[r²SCAN] Cu at the Σ7 (21-30)[0001] symmetric tilt grain boundary in hcp Ru, most stable site, one solute atom per 0.61 nm²: d_min(Cu-Ru) at the Cu solute = 2.38 angstrom, Bader charge on the Cu solute atom = 0.02 e, V_Vor(Cu solute) = 13.6 Å³